Calculated properties

crystal & space group & system & functional & remark & result \\
\hline
Ti5Ta2C2N6 & C2/m & - & r²SCAN & - & D$_{calc}$ 7.54 g cm⁻³; signed distance to the hull of all other phases (positive above) 76 meV per atom; cohesive energy 7.04 eV atom⁻¹; DOS at the Fermi level 0.28 per eV per atom \\
Ge3 Nb2 Ti3 & I4/m & - & r²SCAN & - & formation energy from the elements -0.7 eV atom⁻¹ \\
YScPd2 & Fm-3m & - & GGA-PBE & - & atomic volume 20 A^3/atom \\
Pt5In12 & Cmmm & - & GGA-PBE & - & magnetic moment per atom 0.0 μ_B/atom \\
Si: silicon with 3 Ag and 1 H added, structure e7a031 & - & - & our DFT code (PBEsol) & - & energy relative to the starting structure -0.29 eV \\
Sb1 Ti2 & I4/mmm & - & r²SCAN & - & maximum local magnetic moment 0.58 μB; saturation magnetisation μ_0M_s 0.00 T; abs(P(E$_F$)) 0.0 %; lowest energy among non-FM spin configurations, referenced to FM -14 meV per magnetic atom \\
Os$_3$Ir layer on the (0001) face of osmium held at 150 °C and 100 Pa & - & - & our DFT code (PBE) & - & lowest ΔE for place exchange with the second layer 0.66 eV; ΔE‡(O + H) 1.55 eV; OH + H activation energy (E$_a$) 0.69 eV; log10 of the cleaning time in s 4.65 \\
erbium dialuminide & P6/mmm & - & r²SCAN & - & atomic volume 20 A^3/atom \\
WSe$_2$ doped to 10^19.3 cm⁻³ with niobium and grown at 1100 °C with the anion chemical potential a fraction 0.75 of the way from the anion-poor to the anion-rich limit & - & - & our DFT code (r2SCAN) & in holes, at the solubility limit & log₁₀ of the upper limit on doping in cm⁻³ 21.08 \\
Cs1 Cu2 La1 Sb2 & P$\bar{3}$m1 & - & r²SCAN & - & D$_{calc}$ 6.00 g cm⁻³; signed distance to the hull of all other phases (positive above) 18 meV per atom; cohesive energy 3.61 eV atom⁻¹; DOS at the Fermi level 0.14 per eV per atom \\
NV⁻ in diamond with cap Si and side Si at (−1.4, +0.4, +1)% strain & - & - & our DFT code (PBE, 216 sites) & - & axial zero-field splitting 2372 MHz; transverse ZFS E 58.0 MHz; isotropic ¹³C HFCC at C1 138 MHz \\
MoS2, doped with 10^20.51 cm⁻³ Nb, grown at 1100 °C with anion share 0.7 & - & - & HSE06 defect energies with mass action & - & log₁₀(p/cm⁻³) 20.51; dopant supersaturation -0.0458 eV \\
Ba4 Cu2 S3 & P$\bar{3}$m1 & - & GGA-PBE & - & formation energy from the elements -1.4 eV atom⁻¹ \\
F3 Li1 Pb1(211) & Pm$\bar{3}$m & - & r²SCAN & - & γ$_{surf}$ 0.5 J/m² \\
Be in Al10Ga26N36 & - & - & VASP (PBE+U) & - & energy of the defect level above the VB edge 0.6793 eV; log₁₀ C$_p$ -4.35 cm³/s; photoluminescence (PL) transition energy 2.12 eV; coefficient of radiative electron capture 0.255 10⁻¹³ cm³/s \\
As1 O4 Sb1 & P2$_1$/m & - & derived from our DFT code (HSE06), and from the study of self-trapping (r2SCAN+rVV10, with the carrier's self-interaction removed) & - & calculated band gap E$_g$ less the depth of the STH state 3.44 eV \\
ZnTe with 5% MgTe, doped with 10^18 cm⁻³ P, grown at 500 °C with anion share 0.25 and 10^−1 bar of hydrogen, annealed at 450 °C & - & - & VASP (PBEsol) & an upper limit & log10(compensating charge concentration [cm^-3]) 12 \\
Ba1 Pt1(20$\bar{2}$1) & P6$_3$/mmc & - & GGA-PBE & - & γ$_{surf}$ 0.6 J/m² \\
Bi2 La1 Ni1(100) & P4/nmm & spin-unpolarized & r²SCAN & - & workfunction 3.6 eV \\
GaAs with a GaP content of 5% and beryllium doping of 10^19.05 cm⁻³, for a growth temperature of 850 °C and an anion share of 0.4 & - & - & our DFT code (r2SCAN) & - & log₁₀(p/cm⁻³) 18.94; dopant supersaturation -0.707 eV \\
Cs2ICl & I4/mmm & - & HSE06 & - & calculated energy band gap 5.6 eV \\
GaSb strained by +0.3% & - & - & golden rule with model ε(q) on k·p from HSE with spin-orbit coupling, exact exchange interpolated by composition & - & log10 of the direct electron Auger coefficient C$_n$ -30.42 cm⁶/s; log10 of the direct hhe Auger coefficient -28.57 cm⁶/s \\
Σ5(310) Cu boundary containing C solute & - & - & VASP (PBEsol) & - & ideal work of adhesion 2.91 J/m²; solute segregation energy -0.782 eV per solute; segregation energy of the least favorably bound solute -0.782 eV; expansion normal to the grain boundary 0.524 angstrom \\
pyrite-type magnesium difluoride(201) & - & - & r²SCAN & - & γ$_{surf}$ 0.8 J/m² \\